[PBEsol + Boltzmann transport with a constant mean free path] Pd₂YGe [Pnma], structure relaxed with r2SCAN, axes chosen so that a > b > c (remark: the same calculation in r2SCAN missed its lab check; so anisotropic that a polycrystal's value can lie far from the mean): ordinary weak-field Hall coefficient at 295 K (negative if electron-like) (field along a) = -1.77 ×10⁻¹⁰ m³/C, ordinary weak-field Hall coefficient at 295 K (negative if electron-like) (field along b) = 1.93 ×10⁻¹⁰ m³/C, ordinary weak-field Hall coefficient at 295 K (negative if electron-like) (field along c) = -10.8 ×10⁻¹⁰ m³/C, ordinary weak-field Hall coefficient at 295 K (negative if electron-like) (averaged over directions) = -3.54 ×10⁻¹⁰ m³/C
[DD-PBE0] Cl on O's site in amorphous InGaZnO4 of low density (5.24 g/cm³), at an O site originally bonded to Ga at 1.82 Å, In at 2.15 Å, In at 2.19 Å (remark: a learned potential made the glass; not checked against measurements; one site in one model): reaction energy of filling the O vacancy (negative if favourable) (from ½Cl2, charge 0 when empty and +1 when filled, Fermi level at the conduction band minimum) = -2.09 eV, reaction energy of filling the O vacancy (negative if favourable) (from ½Cl2, charge +2 when empty and +1 when filled, Fermi level at the conduction band minimum) = -3.96 eV
[ωB97X-D3(BJ)] gaseous AlH2(SH), name: dihydrido(sulfanyl)aluminium: Hirshfeld charge on the Al atom = 0.46 e, Hirshfeld charge on each lone H on the central Al = -0.15 e, Hirshfeld charge on the sulfanyl ligand = -0.16 e
[transition-state theory on rev-vdW-DF2//r2SCAN+rVV10] amorphous Si₃N₄ with surface densities of 4.3 NH₂ and 4.3 NH per nm², tricarbonyl(trimethylenemethane)ruthenium adsorbed on a full inhibitor layer of 1,2,4-triazole (bound by triazole + NH2* → C2H2N3* + NH3; 3.4 per nm²), less one molecule per cell,, simulation cell cross-section 1.16 nm² (remark: not checked against measurements; one patch of a glass that a learned potential made; the slab has a lower form; with estimated vibrations): Arrhenius activation energy of molecular desorption (250 °C) = 0.58 eV, log10 of the rate constant of molecular desorption in s⁻¹ (150 °C) = 10.6, log10 of the rate constant of molecular desorption in s⁻¹ (250 °C) = 11.9, log10 of the rate constant of molecular desorption in s⁻¹ (350 °C) = 12.8
[r2SCAN + Landauer transport] S substituting for Cu at the (211) twin boundary in θ-CuAl2, with 1.36 solute atoms per square nanometre (remark: this method missed its lab check on pure metals' clean boundaries; may include another fault beside the boundary; may not be converged): specific resistance added to the clean boundary's = 0.192 fΩ m², specific resistance = 1.11 fΩ m², mean electron reflection probability = 51.3 %, Landauer conductance per area = 0.4638 ×10¹⁵ S/m²
[PBE0-D3(BJ)//ωB97X-D3(BJ)] SiBr₂ + F⁺ + 2e⁻ channel in the electron ionization of gas-phase SiFBr₂ (remark: not checked against measurements): thermochemical threshold energy at 0 K = 22.06 eV
[r2SCAN] non-crystalline In–Ga–Zn oxide with [In]:[Ga]:[Zn] = 2:1:2, O atom (bonded to 1 Ga and 3 Zn; 3.37 Å from the defect) at an O vacancy (charge 0; the missing O was bonded to 1 In, 1 Ga and 2 Zn; nearest metals Zn at 1.6 Å, Ga at 1.8 Å, Zn at 1.8 Å, In at 2.9 Å and Zn at 3.4 Å) (remark: such values missed their lab check; a learned potential made the glass; the sign means little, as η is near 1): quadrupole coupling C_Q of ¹⁷O = -2.42 MHz, field-gradient asymmetry η = 0.90
[rev-vdW-DF2 with HSE06 band edges] B-Nb₂O₅, carbon replacing niobium, using elemental reference phases for the atomic chemical potentials (remark: not checked against measurements): formation energy with Fermi level in mid gap = 7.36 eV, most stable charge with Fermi level in mid gap = -1 e
[BEEF-vdW + harmonic transition-state theory on rescaled rev-vdW-DF2 geometries and vibrations] inward diffusion of N at the W(110) surface, 1.8 N atoms/nm², from its most stable site up to 2.15 Å deep to that 2.15 to 4.3 Å deep: log10 of the rate constant in s⁻¹ (200 °C) = -5.0, log10 of the rate constant in s⁻¹ (300 °C) = -1.9, log10 of the rate constant in s⁻¹ (400 °C) = 0.3
[r2SCAN] wurtzite-type AlN with strontium substituted on 8.33% and germanium on 8.33% of the cation sites, 0 GPa, Al₄₀Sr₄Ge₄N₄₈ quasirandom supercell, single configuration (remark: the same calculation in r2SCAN+rVV10 missed its lab check): optical permittivity perpendicular to c = 4.54, optical permittivity along c = 4.69
[r2SCAN+rVV10] substrate-free film of 3 cation layers cut parallel to (001) from crystalline GeO₂ of the α-PbO₂ structure type (Pbcn), bare slab, Miller indices for a 4.3 × 5.3 × 4.8 Å cell (remark: not checked against measurements; it may have no barrier to the lower form; only metastable): mean cation Bader charge in cation layer 1 (counted from the surface, mean of both faces) = 2.44 e, mean cation Bader charge in cation layer 2 (counted from the surface, mean of both faces) = 2.59 e
[DD-r2SCAN] alpha-GaN, palladium replacing gallium, total magnetic moment 2 μB for q = -1 and 1 μB for q = -2 (remark: such values missed their lab check): relaxation energy (charge -1, from the geometry of charge -2) = 0.56 eV, Huang Rhys factor (charge -1, from the geometry of charge -2) = 12, effective phonon energy (charge -1, along the -1/-2 configuration coordinate) = 38 meV, relaxation energy (charge -2, from the geometry of charge -1) = 0.54 eV, Huang Rhys factor (charge -2, from the geometry of charge -1) = 13, effective phonon energy (charge -2, along the -1/-2 configuration coordinate) = 36 meV
[r2SCAN+rVV10] amorphous Al₂O₃ with 7.2 OH/nm², inhibitor layer of bis(dimethylamino)dimethylsilane (bound by SiMe2(NMe2)2 + H* → SiC4H12N* + C2H7N), simulation cell cross-section 1.11 nm² (remark: this method missed its lab check on layers' densities and losses; one patch of a glass that a learned potential made; the full layer is bonded otherwise than a lone molecule; the slab has a lower form): saturation coverage (until sites run out or further molecules gain over 0.6 eV less than the first) = 1.8 molecules per nm²
[r2SCAN ΔSCF on r2SCAN+rVV10 geometries] (111)-oriented TiN with O on every N site of the next growth layer and H attached to one of every three such O atoms, C atom (in C5H14AlO; bonded to H, O and 2 C) of reacted AlMe2(OiPr) (turned into C5H14AlO (with H from the slab, on O)), 1.08 nm⁻² coverage (remark: not checked against measurements; an idealized termination; other products may be lower; the hole is probably overscreened in this small cell): core-level C 1s binding-energy shift (relative to C bonded to H, O and 2 C in gaseous AlMe2(OiPr), after adding the adsorbate-free surface's work function) = -0.42 eV, final-state (screening) part of the C 1s shift (relative to C bonded to H, O and 2 C in gaseous AlMe2(OiPr), after adding the adsorbate-free surface's work function) = -1.02 eV
[HSE06 on r2SCAN+rVV10 geometries] perovskite-type BaTiO₃, (001) film at +2% biaxial strain, space group Amm2 (remark: not checked against measurements): calculated band gap = 3.9 eV
[PBEsol at r2SCAN's lattice] diamond cubic Si [Fd-3m], Sn on Si's site next to interstitial N, charge 0, Cs symmetry, local vibrational mode: the 3rd highest of 3, mostly of atoms other than the defect's N: harmonic wavenumber (64-site cell, one k-point) = 534 cm-1
[CCSD(T)//PBE0-D3(BJ)] gas-phase reaction HfCp(NMe2)3 + H2O → HfCp(NMe2)2(OH) + HNMe2 (remark: not checked against measurements; the reactants first form a complex; the barrier from the reactants' complex may be much higher): activation enthalpy at 298 K (one step, from separated reactants) = -9.7 kJ/mol
[HSE06] monoclinic As2Se3 [P21/c], Hf on As's site, on the 4e site with 3 Se neighbours at a mean 2.42 Å (remark: spin-orbit coupling matters here, and is left out; less sure for a partly filled d or f shell; a charge may not be stable; this method missed its lab check): transition level above valence band (+1/0) = 1.41 eV, transition level below conduction band (+1/0) = 0.64 eV, transition level above valence band (0/-1) = 1.63 eV, transition level below conduction band (0/-1) = 0.43 eV, transition level above valence band (-1/-2) = 1.80 eV, transition level below conduction band (-1/-2) = 0.25 eV
[rev-vdW-DF2] solid Si2H6S (SMILES [SiH3]S[SiH3]), molecular crystal, space group Pbcn, 8 formula units per primitive cell: mean Si-S bond length = 2.168 Å, shortest intermolecular S-Si contact = 3.43 Å, shortest intermolecular Si-Si contact = 4.07 Å, shortest intermolecular Si-H contact = 3.12 Å
[rev-vdW-DF2] rhodium (111) surface with adsorbed CH₃O, cell cross-section 1.01 nm^2: mean formation energy per adsorbate (1.0 per nm², against CH4(g), H2O(g) and H2(g)) = 0.84 eV, mean formation energy per adsorbate (3.0 per nm², against CH4(g), H2O(g) and H2(g)) = 0.88 eV, mean formation energy per adsorbate (4.0 per nm², against CH4(g), H2O(g) and H2(g)) = 0.89 eV, mean formation energy per adsorbate (5.0 per nm², against CH4(g), H2O(g) and H2(g)) = 0.97 eV, mean formation energy per adsorbate (6.0 per nm², against CH4(g), H2O(g) and H2(g)) = 1.01 eV, mean formation energy per adsorbate (7.0 per nm², against CH4(g), H2O(g) and H2(g)) = 1.03 eV
[r2SCAN] HfO₂:Ce (Pca2₁, Ce on 12.5% of cation sites), 0 GPa, Hf₂₈Ce₄O₆₄ quasirandom supercell, single configuration: lattice constant a = 5.289 Å, lattice constant b = 5.085 Å, lattice constant c = 5.120 Å
[ωB97M-V/C-PCM//B3LYP-D4] aqueous cleavage of the Si-O bond of Si(OH)3-OAs(OH)2 (a cluster model of arsenic-doped oxide) by HF with H3O⁺, associative reaction path, 1 M etchant as a preformed complex, 3 added explicit waters (remark: this method missed its lab check; the change with temperature is unreliable): log10 of the Eyring rate per bond in s⁻¹ (80 °C, 1 mol/L of preassociated etchant) = 3.6
[harmonic transition-state theory on r2SCAN+rVV10//rev-vdW-DF2] elementary step MoI₄* + SiI₃* → MoI₃* + SiI₄* on Si-terminated Mo₅Si₃(110) (remark: the same calculation in rev-vdW-DF2 missed its lab check on barriers; close to its periodic image, so may depend on the cell's size; the saddle is only one stage's, and another may be higher; DFT didn't follow the whole path): log10 of the forward rate constant in s⁻¹ (200 °C, per site at unit coverages) = -9.0, log10 of the forward rate constant in s⁻¹ (300 °C, per site at unit coverages) = -5.1, log10 of the forward rate constant in s⁻¹ (400 °C, per site at unit coverages) = -2.4, log10 of the backward rate constant in s⁻¹ (300 °C, per site at unit coverages) = -23.7
[CCSD(T)//ωB97X-D3(BJ)] reaction WO₂F₂(g) + e⁻ → WOF₂(g) + O⁻(g) (remark: not checked against measurements): thermochemical threshold energy at 0 K = 5.64 eV
[LAK on r2SCAN geometries] non-crystalline In–Ga–Zn oxide with [In]:[Ga]:[Zn] = 2:1:1, In atom (neighbours O at 2.03, 2.12, 2.15, 2.16 and 2.47 Å; nearest metal Ga at 3.10 Å; 2.49 Å from the defect) at an O vacancy (charge +1; the missing O was bonded to 3 In and 1 Zn; nearest metals In at 1.4 Å, In at 2.5 Å, In at 2.6 Å, Zn at 2.6 Å and Zn at 3.6 Å) (remark: not checked against measurements; a learned potential made the glass; it may ionize in a larger cell; the isotropic part lacks core polarization; this form is never the stable one in HSE06): isotropic ¹¹⁵In hyperfine coupling = 394 MHz, principal ¹¹⁵In hyperfine value (smallest in size) = 384 MHz, principal ¹¹⁵In hyperfine value (middle in size) = 385 MHz, principal ¹¹⁵In hyperfine value (largest in size) = 413 MHz
[r2SCAN+rVV10] strontium-doped Hf₀.₅Zr₀.₅O₂, monoclinic P21/c polymorph, 3.12% cation-site substitution, 1.56% of O sites vacant as compensation, 0 GPa, Zr₁₆Hf₁₅SrO₆₃ quasirandom supercell, single configuration: monoclinic angle = 99.1 degrees, volume per cation site = 34.91 Å³
[r2SCAN] Sb atom dissolved interstitially in amorphous SiO₂, defect charge +2, EF at mid-gap, mean over cells (lowest-energy site in each) (remark: not checked against measurements; a learned potential made the glass): solution energy (against bulk Sb) = 4.83 eV, solution energy (against a free Sb atom) = 2.29 eV
[TASK on r2SCAN geometries] InGaZnO4 (R3m) with Al on 6.25% of the Zn sites (7.7×10²⁰ cm⁻³), crystal with Ga and Zn in separate layers, periodic array of neutral dopants, at the undoped r2SCAN lattice, no spin-orbit coupling (remark: not checked against measurements): Fermi level above the conduction band edge = 0.916 eV
[ωB97X-D3(BJ)] gaseous SiFClBrI⁺, doublet, cation of: bromochlorofluoroiodosilane: Br-Si-I angle = 86 degrees, Cl-Si-F angle = 114 degrees, Cl-Si-I angle = 114 degrees, F-Si-I angle = 109 degrees
[PBE0-D3(BJ)//ωB97X-D3(BJ)] the gas-phase dissociative electron attachment e⁻ + RhCp(CO)(PH3) → RhCp(PH3)⁻ + CO (remark: not checked against measurements): thermochemical threshold energy at 0 K = 1.61 eV
[HSE06-D3(BJ)//r2SCAN+rVV10] amorphous SiO2 with 4.1 OH per nm², etch step (*O)Si(OH)3 + HCOOH(g) → *OH + Si(OCHO)(OH)3(g) (HCOOH breaking the last Si-O back bond; once the site has reacted with 2 H2O), at the Si that starts bonded to O at 1.61, O at 1.61, O at 1.63 and O at 1.65 Å, whose 1.63 Å bond breaks, 1.45 nm² cell (remark: one patch of a glass that a learned potential made; one site of one small amorphous model; the surface is metastable, as it has a lower form): calculated gap of the thin slab with its surface states (before the step) = 7.34 eV, highest occupied level of the slab (before the step, relative to vacuum) = -8.99 eV, lowest unoccupied level of the slab (before the step, relative to vacuum) = -1.65 eV, calculated gap of the thin slab with its surface states (at the transition state) = 6.47 eV, calculated gap of the thin slab with its surface states (after the step, with any gaseous product gone) = 7.55 eV, highest occupied level of the slab (after the step, with any gaseous product gone, relative to vacuum) = -8.96 eV
[r2SCAN+rVV10 + harmonic transition-state theory on rescaled rev-vdW-DF2 geometries and vibrations] inward hopping of N atoms at the NiSi(111) surface with Ni/Si termination, axes b < a < c, the most weakly bound atom of an adsorbed layer of 5.2 N atoms/nm² (4 per cell), with the others left on the surface, from its most stable site on the surface to that up to 2.15 Å deep (remark: not checked against measurements; the layer reconstructs the surface, and other reconstructions may be lower): log10 of the rate constant in s⁻¹ (200 °C) = -11.2, log10 of the rate constant in s⁻¹ (300 °C) = -7.0, log10 of the rate constant in s⁻¹ (400 °C) = -4.0